Simulation summary

Crystal & Symmetry & Theory & Remark & Result \\
\hline
Nb4N5 & I4/m & RPBE//rev-vdW-DF2 & not checked against measurements & ΔHf(298 K) from Nb(s) and N2(g, 1 bar), harmonic approximation -0.870 eV/atom \\
TiBr3 & #148 & r2SCAN+rVV10//rev-vdW-DF2 & not checked against measurements; has imaginary modes; open d shells are described poorly without a U & ΔHf(298 K) from Ti(s) and Br2(g, 1 bar), harmonic approximation -1.659 eV/atom \\
Pd7P3 & #148 & RPBE//rev-vdW-DF2 & not checked against measurements; counts from a falsely ferromagnetic state of an element & ΔHf(298 K) from Pd(s) and P(s, black), harmonic approximation -0.477 eV/atom \\
CuI & #186 & optB88-vdW//rev-vdW-DF2 & not checked against measurements & ΔHf(298 K) from Cu(s) and I2(g, 1 bar), harmonic approximation -0.366 eV/atom \\
Ti7P4 & #12 & rev-vdW-DF2 & not checked against measurements & ΔHf(298 K) from Ti(s) and P(s, black), harmonic approximation -1.171 eV/atom \\
alpha-ZnP2 & - & optB88-vdW//rev-vdW-DF2 & not checked against measurements & ΔHf(298 K) from Zn(s) and P(s, black), harmonic approximation -0.270 eV/atom \\
HfBr3 & #193 & rev-vdW-DF2 & not checked against measurements; has imaginary modes; open d shells are described poorly without a U & ΔHf(298 K) from Hf(s) and Br2(g, 1 bar), harmonic approximation -1.533 eV/atom \\
PdP3 & Im-3 & rev-vdW-DF2 & not checked against measurements; counts from a falsely ferromagnetic state of an element & ΔHf(298 K) from Pd(s) and P(s, black), harmonic approximation -0.277 eV/atom \\
ZrBr4 & P2/c & rev-vdW-DF2 & not checked against measurements; has imaginary modes & ΔHf(298 K) from Zr(s) and Br2(g, 1 bar), harmonic approximation -1.643 eV/atom \\
B82-Zr2Al & P63/mmc & rev-vdW-DF2 & - & enthalpy of formation at 298 K (harmonic approximation) -0.365 eV/atom \\
B27 TiSi & - & RPBE//rev-vdW-DF2 & - & enthalpy of formation at 298 K (harmonic approximation) -0.742 eV/atom \\
Ru2P & #62 & rev-vdW-DF2 & not checked against measurements; has imaginary modes & ΔHf(298 K) from Ru(s) and P(s, black), harmonic approximation -0.375 eV/atom \\
MoF3 & #167 & r2SCAN+rVV10//rev-vdW-DF2 & not checked against measurements; has imaginary modes; open d shells are described poorly without a U & ΔHf(298 K) from Mo(s) and F2(g, 1 bar), harmonic approximation -2.601 eV/atom \\
BiI3-type VBr3 & - & rev-vdW-DF2 & not checked against measurements; open d shells are described poorly without a U & ΔHf(298 K) from V(s) and Br2(g, 1 bar), harmonic approximation -1.113 eV/atom \\
fluorite-type PtAl2 & Fm-3m & optB88-vdW//rev-vdW-DF2 & - & enthalpy of formation at 298 K (harmonic approximation) -0.958 eV/atom \\
gamma-VH2 & Fm-3m & RPBE//rev-vdW-DF2 & not checked against measurements & ΔHf(298 K) from V(s) and H2(g, 1 bar), harmonic approximation -0.073 eV/atom \\